{"formula": "NbV2Au3 intermetallic", "sg": "P4/mmm, tetragonal", "case": "on the lattice of NbV2Rh3", "xc": "HSE06 hybrid DFT", "average DOS within approximately ±0.2 eV of the Fermi level [states/eV per atom]": 0.572}
{"formula": "In2Ga2P3As", "sg": "Cmm2, orthorhombic", "xc": "PET-OMAD-S (machine-learned potential)", "θ_D from the mean sound velocity [K]": 306.1}
{"formula": "TiRhAg2 intermetallic", "sg": "I4/mmm, tetragonal", "xc": "DFT (PBEsol)", "formation energy per atom [eV atom⁻¹]": -0.22}
{"formula": "lanthanum yttrium tantalum oxide (LaYTa2O8)", "sg": "P2, monoclinic", "case": "+2.4% biaxial strain in the (001) plane, other dimensions held", "xc": "r2SCAN meta-GGA", "static relative permittivity": 25.0}
{"formula": "In4AlN3Sb2", "sg": "Imm2, orthorhombic", "xc": "DFT (PBEsol)", "average DOS within approximately ±0.2 eV of the Fermi level [states/eV per atom]": 0.191}
{"formula": "TiPt4Al", "sg": "Cmmm", "xc": "DFT (PBEsol)", "bulk elastic modulus [GPa]": 228}
{"formula": "InAl3PAs3", "sg": "Pmm2, orthorhombic", "xc": "HSE06 hybrid DFT", "computed lowest direct band-gap energy E_dir [eV]": 2.041}
{"formula": "PbAg2SiS3Se", "sg": "P1, triclinic", "xc": "r2SCAN meta-GGA", "conduction-band effective mass [m0]": 0.53}
{"formula": "Cu2Bi2O2SSe", "sg": "P4mm, tetragonal", "case": "+2.4% uniaxial strain along [001]", "xc": "r²SCAN+D3(BJ)", "volume per atom [Å³ per atom]": 16.6}
{"formula": "palladium nickel oxide (PdNiO2)", "sg": "R-3m, rhombohedral", "case": "+0.5% biaxial strain in the (0001) plane", "xc": "DFT-LDA", "average DOS within approximately ±0.2 eV of the Fermi level [states/eV per atom]": 0.615, "mean magnitude of the group velocity on the Fermi surface [10⁵ m/s]": 3.136, "ΔE vs. the undeformed cell [meV per atom]": 0.429, "half-trace of the in-plane stress tensor (compression negative) [GPa]": 1.658}
{"formula": "CuYIn intermetallic", "sg": "P6_3/mmc, hexagonal", "xc": "HISS", "θ_D from the mean sound velocity [K]": 305.8}
{"formula": "Ti2PtCuIn2 intermetallic", "sg": "P-6m2, hexagonal", "xc": "DFT (PBEsol)", "bulk elastic modulus [GPa]": 140}
{"formula": "HfZrCSe", "sg": "P6_3mc, hexagonal", "xc": "PET-MAD-S 1.6 (machine-learned potential)", "formation energy per atom [eV atom⁻¹]": -1.38}
{"formula": "Li2TlSbO4", "sg": "I-42m, tetragonal", "case": "on the lattice of Li2TlAsO4", "xc": "r2SCAN meta-GGA", "softest optical mode frequency at q = 0 (negative if unstable) [cm-1]": 65.77, "average high-frequency dielectric constant": 4.599, "polarization-averaged long-wavelength refractive index": 2.145, "birefringence Δn (n_e − n_o)": -0.021}
{"formula": "Li2ZnBr2Cl2", "sg": "Cmm2, orthorhombic", "xc": "DD-r²SCANH+SOC", "computed bandgap energy [eV]": 7.13}
{"formula": "Al3In2NAs4", "sg": "Imm2, orthorhombic", "xc": "SCAN+rVV10", "mixing energy relative to In5NAs4 and Al5NAs4 in the Imm2 structure [meV per atom]": 58.48}